1. Ti-Fe-Ir compound Ti4Fe3Ir in P4/mmm: r2SCAN meta-GGA nearest neighbours (Ti–Fe) 2.54 Å, nearest neighbours (Ti–Ir) 2.69 Å
2. Au3BiSb in P-1: r2SCAN meta-GGA electrons per atom (filled shells, Au 5d) 9.7, band centre from the Fermi level (filled shells, Au 5d) -4.60 eV, electrons per atom (filled shells, Bi 6s) 1.9, band centre from the Fermi level (filled shells, Bi 6s) -11.16 eV, electrons per atom (filled shells, Bi 6p) 3.1, band centre from the Fermi level (filled shells, Bi 6p) -3.69 eV